Within SOGGA11, Ga₃InNi₂Fe₈ in Pm (remark: doubtful: it includes the strain energy of another functional's geometry) is found to have a mixing energy relative to Fe₄NiGa₂ and Fe₄NiIn₂ in the R3̄m structure of 13.39 meV per atom.